First-principles data

According to DFT-r2SCAN, beta-HfB2O5 has a V_zz at the Hf nucleus of 20.5 ×10²¹ V/m², an electric field gradient asymmetry η at the hafnium nucleus of 0.71, an unsigned quadrupole coupling constant (QCC) of Hf of 1671 MHz and a highest-frequency Hf NQR line of 339 MHz.

According to DFT-r2SCAN, Ba2Pt4GaGe3 (space group P-4m2, No. 115) has a V_zz at the Ba nucleus of 1.75 ×10²¹ V/m², an electric field gradient asymmetry η at the barium nucleus of 0.93, an unsigned quadrupole coupling constant (QCC) of Ba of 9.97 MHz and a highest-frequency Ba NQR line of 5.66 MHz.